Calculated properties

According to r²SCAN (VASP, relaxed, arrangements: 8), Si migration along the Si⁰-Si²⁺-O path at the Si(110)/SiO2 interface (model H, entry 9, Si-Si bond length 2.36 Å, Si-O-Si bond angle 122°) has a formation energy with respect to the atom in crystalline silicon of 2.81 eV.